Computed values

PtNb2Te6 [C2/m], Mo substituting for Nb, 1 in 10 by HSE06 (remark: doubtful: it includes the strain energy of another functional's geometry) → substitution energy E$_{sub}$ 1.24 eV
MgRu6As4 [P-6m2], Fe substituting for Ru (4-fold site), 1 in 18 by HSE06 → substitution energy E$_{sub}$ 1.81 eV
chalcopyrite ZnSiAs$_2$ [No. 122], Ge-for-Si substitution (Ge$_{\mathrm{Si}}$), 1 in 8 by MACE-MPA-0 (machine-learned potential) → substitution energy E$_{sub}$ 0.14 eV
orthorhombic KAuSe [No. 63], Hg-for-Au substitution (Hg$_{\mathrm{Au}}$), 1 in 8 by PET-OMat-S (machine-learned potential) (remark: doubtful: it relaxed to a cell whose proportions differ from the given one's by over 8%) → substitution energy E$_{sub}$ 0.91 eV
triclinic ZnGa$_2$SSe$_3$ [No. 1], Li-for-Zn substitution (Li$_{\mathrm{Zn}}$), 1 in 5 by PBEsol+D3(BJ) (remark: doubtful: it includes the strain energy of another functional's geometry) → substitution energy E$_{sub}$ -0.04 eV
B20 PtAl [P213], Ga substituting for Pt, 1 in 16 by HSE06 → substitution energy E$_{sub}$ 2.65 eV
Ba2GaSn6 [Fm-3m], Al substituting for Ga, 1 in 4 by PBEsol → substitution energy E$_{sub}$ 0.18 eV
CsCl-type RhIn [Pm-3m], Ru substituting for In, 1 in 16 by r2SCAN (remark: doubtful) → substitution energy E$_{sub}$ 2.01 eV
monoclinic Y$_3$Ir$_2$Ga$_9$ [No. 12], In-for-Ga substitution (In$_{\mathrm{Ga}}$) (8-fold site), 1 in 18 by PBEsol → substitution energy E$_{sub}$ 0.62 eV
GeO2 [Pnma], Ga substituting for Ge, 1 in 8 by PBEsol → substitution energy E$_{sub}$ 1.81 eV
tetragonal Pt$_2$Ge [No. 139], Bi-for-Ge substitution (Bi$_{\mathrm{Ge}}$), 1 in 8 by HSE06 → substitution energy E$_{sub}$ 1.72 eV
AgBiCr2O8 [I-4], W substituting for Cr (site 1 of 2), 1 in 8 by HSE06 (remark: doubtful: it includes the strain energy of another functional's geometry) → substitution energy E$_{sub}$ -3.06 eV